r2SCAN run on Ni₄Pt₅ (space group P1) finished: total magnetic moment per atom = 0.6 Bohr magnetons per atom